First-principles data

WCoNi2Si5 (11-20) surface in P3m1, slab thickness = 3.7 Å | PBEsol | mean density of states in a window of roughly ±0.2 eV centred on EF: 0.621 states/eV per atom
ordered ZnSi0.75Ge0.25O3 in R3 | MACE-MPA-0 (machine-learned potential) | polycrystalline shear wave velocity: 4.543 km s⁻¹ | Debye temperature from elastic wave velocities: 722.4 K
Sr2NiH5 (1 0 0) surface in I4mm, slab thickness = 10.3 Å | HSE06 | calculated band gap: 0.00 eV
ordered Hf0.5Zr0.5Ni2 in F-43m, neutral Zr vacancy, simulation box of 24 atoms | r²SCAN | mean density of states in a window of roughly ±0.4 eV centred on EF: 0.769 states/eV per atom
Y2RhGa6 in P-3, neutral antisite Rh on the Y sublattice, simulation box of 27 atoms | r²SCAN+SOC | mean density of states in a window of roughly ±0.4 eV centred on EF: 0.436 states/eV per atom
HfSnS3Se in P-1, substitutional P on the Se site, on 1 of 4 sublattice sites | HSE06+D3(BJ) (remark: doubtful: it includes the strain energy of another functional's geometry) | substitution energy: 2.63 eV
Sr2Pd4Sn3As in P-4m2, neutral Sn vacancy (5-fold site), simulation box of 30 atoms | HSE06 | mean density of states in a window of roughly ±0.4 eV centred on EF: 0.353 states/eV per atom
Ca4GeS5 in I4, (100) surface, 13.3 Å film | r²SCAN | calculated minimum direct energy gap: 2.599 eV